With DFT (PBEsol), we obtain for a Mn$_{i}^{0}$ center in MnSn$_{4}$ [Fmmm] (Mn-rich case, periodic cell with 30 atoms) a formation energy of 0.33 eV.
With r²SCAN+D3(BJ), we obtain for a 2D form of Nb$_{3}$TeCl$_{7}$ [P-3m1] (1-layer) a hole mass (harmonic mean over directions) of 4.289 m_e.